DFT results

| Compound | Symmetry | Case | Theory | Remark | Quadrupole interaction constant eQV_zz/h for zirconium-91 [MHz] |
|---|---|---|---|---|---|
| monoclinic zirconia | P2₁/c, No. 14 | Ga_Zr–Cl_O center, charge -1, spin 1/2, on the O site with 3 Zr at a mean 2.09 Å, about C1 symmetry, nucleus: Zr with 6 O at 2.12 to 2.29 Å and 1 Cl at 2.51 Å, with the most spin | r2SCAN on HSE06 geometries | not checked against measurements; this charge is never the stable one | -19.6 |